At the DD-RSH-CAM level, substitutional palladium in cubic carbon (Fd-3m, cubic) shows a distance from the Pd atom to its nearest neighbour, C (charge -1) of 1.86 Å, a displacement of the Pd atom from the lattice site (charge -1) of 0.00 Å, a distance from the Pd atom to its nearest neighbour, C (charge -2) of 1.86 Å and a displacement of the Pd atom from the lattice site (charge -2) of 0.13 Å.